r2SCAN+rVV10 run on a 6-atom Ru cluster on monolayer MoTe2, lowest heaped or upright form (remark: its magnetic state differs between methods) finished: closest Ru···Ru contact within the cluster = 2.45 Å, shortest interatomic distance to Te in the surface = 2.50 Å, cluster charge by Bader (QTAIM) partitioning = -0.13 e, Σm_Hirshfeld over the cluster atoms (spin only) = 8.7 Bohr magnetons, energy to detach the cluster from the support with its shape held frozen (positive if bound) = 5.93 eV